RhTi$_{5}$ (P4/mmm) was studied in vdW-DF-cx (remark: doubtful: it includes the strain energy of another functional's geometry), where its formation energy per atom equals -0.28 eV/atom.

AlCu$_{5}$Hf (P4/mmm) was studied in rSCAN (remark: doubtful: it includes the strain energy of another functional's geometry), where its formation energy per atom equals 0.10 eV/atom.

Within HSE06, AgSbSn$_{2}$ (P4/mmm) is found to have a formation energy per atom of 0.19 eV/atom.

Within PBEsol, Al$_{7}$As$_{5}$Sb$_{2}$ (R3m) is found to have a formation energy per atom of -0.32 eV/atom.

Ti$_{2}$ZrSSe$_{5}$ (Cm) was studied in optB86b-vdW (remark: doubtful: it includes the strain energy of another functional's geometry), where its formation energy per atom equals -1.27 eV/atom.

Ba2Zn2SiAl (P-6m2) was studied in PET-MAD-S 1.6 (machine-learned potential), where its formation energy per atom equals -0.33 eV/atom.

Al$_{2}$RuTi (P4/mmm) was studied in LDA, where its formation energy per atom equals -0.51 eV/atom.

Zn2Sn2Bi3As (C2) was studied in HSE06, where its formation energy per atom equals -0.03 eV/atom.

Hf$_{2}$Y (R$\bar{3}$m) was studied in r²SCAN, where its formation energy per atom equals 0.14 eV/atom.

Within SevenNet-0 (machine-learned potential), Ca2AuO2Br (R-3m) is found to have a formation energy per atom of -2.08 eV/atom.

Within rVV10, NaLiH$_{6}$PtO$_{6}$ (P3) is found to have a formation energy per atom of -1.21 eV/atom.

Within PBEsol, SnPt$_{10}$Ge (P$\bar{1}$) is found to have a formation energy per atom of -0.18 eV/atom.

Ge$_{2}$BiSbSe$_{6}$ (R3) was studied in HSE06+D3(BJ), where its formation energy per atom equals -0.32 eV/atom.

AuAlSrS$_{3}$ (Cmcm) was studied in PBEsol, where its formation energy per atom equals -1.05 eV/atom.

Zn$_{2}$SbBr (I$\bar{4}$2d) was studied in r²SCAN, where its formation energy per atom equals -0.41 eV/atom.

InRhZr$_{4}$ (P4/mmm) was studied in r2SCAN+D3(BJ), where its formation energy per atom equals -0.46 eV/atom.

NaLiCdSnS3Se (P1) was studied in rSCAN (remark: doubtful: it includes the strain energy of another functional's geometry), where its formation energy per atom equals -0.95 eV/atom.

AlIn$_{3}$SbAs$_{3}$ (R3m) was studied in PBEsol, where its formation energy per atom equals -0.19 eV/atom.

AgZnCsSe$_{2}$ (Cmme) was studied in N12, where its formation energy per atom equals -0.66 eV/atom.

Within r2SCAN-L, indium sulphide (C2/m) (remark: doubtful: it includes the strain energy of another functional's geometry) is found to have a formation energy per atom of -0.73 eV/atom. As measured, In2S3 (I41/amd) has a formation enthalpy of -356 kJ/mol.

Within PBEsol, Mg$_{2}$Pb$_{3}$S$_{5}$ (R$\bar{3}$m) is found to have a formation energy per atom of -0.88 eV/atom.

Within MACE-MPA-0 (machine-learned potential), ScYCa$_{4}$Se$_{6}$ (C2/m) is found to have a formation energy per atom of -1.89 eV/atom.

Within vdW-DF3-opt1, Mo$_{2}$WTa$_{3}$ (P4/mmm) is found to have a formation energy per atom of -0.17 eV/atom.

Within SOGGA, Sc$_{4}$Ba$_{3}$O$_{9}$ (R$\bar{3}$) (remark: doubtful: it includes the strain energy of another functional's geometry) is found to have a formation energy per atom of -3.29 eV/atom.

SnFeMnV (F$\bar{4}$3m) was studied in SCAN (remark: doubtful: a missing or small moment may come from starting with too little spin, or none), where its formation energy per atom equals 0.04 eV/atom.

NiCo$_{4}$Fe (P3m1) was studied in HSE06, where its formation energy per atom equals -0.03 eV/atom.

SnGaSbTe$_{4}$ (R3m) was studied in optPBE-vdW, where its formation energy per atom equals -0.18 eV/atom.

Within PET-MAD-S 1.6 (machine-learned potential), SnCuAu$_{2}$Sr (I$\bar{4}$m2) is found to have a formation energy per atom of -0.45 eV/atom.

Within r²SCAN, Mg$_{6}$CaSr$_{2}$Sb$_{6}$ (P$\bar{3}$1m) is found to have a formation energy per atom of -0.91 eV/atom.

Within r²SCAN, IrKTe$_{2}$ (P$\bar{3}$m1) is found to have a formation energy per atom of -0.67 eV/atom.

Within PBEsol, Nb$_{4}$Ta$_{3}$Sc (P4/mmm) is found to have a formation energy per atom of 0.08 eV/atom.

SnZrHf$_{2}$Se$_{8}$ (P3m1) was studied in optB88-vdW, where its formation energy per atom equals -1.16 eV/atom.